Calculated properties

GaAuAg$_{2}$ (Pnma) was studied in r²SCAN, where its atomic volume equals 17.6 Å³ per atom. Within r²SCAN, Rh$_{6}$SrSiAs$_{3}$ (P$\bar{6}$m2) is found to have an atomic volume of 15.5 Å³ per atom. Within r²SCAN, VSnAgO$_{5}$ (C2/c) is found to have an atomic volume of 13.5 Å³ per atom. C$_{14}$H$_{10}$F$_{6}$N$_{6}$ (C2/c) was studied in r²SCAN+rVV10, where its atomic volume equals 9.7 Å³ per atom. Within r²SCAN, SnPt$_{3}$Sc$_{2}$ (P$\bar{3}$m1) is found to have an atomic volume of 17.8 Å³ per atom. Within r²SCAN, VSnNaO$_{5}$ (C2/c) is found to have an atomic volume of 13.2 Å³ per atom. IrAuS$_{2}$ (P2/c) was studied in r²SCAN, where its atomic volume equals 18.7 Å³ per atom. Within r²SCAN, Hf2Ti4Ga3N3 (C2/c) is found to have an atomic volume of 13.6 Å³ per atom. Au4Zn3Al (I4/mmm) was studied in r²SCAN, where its atomic volume equals 15.7 Å³ per atom. WVMg$_{2}$O$_{6}$ (P1) was studied in r²SCAN+U, where its atomic volume equals 10.5 Å³ per atom. MgCa$_{3}$Li$_{2}$Si$_{2}$N$_{6}$ (C2/m) was studied in r²SCAN, where its atomic volume equals 11.9 Å³ per atom. Within r²SCAN, Sc$_{3}$Te$_{2}$Se (C2/m) is found to have an atomic volume of 23.8 Å³ per atom.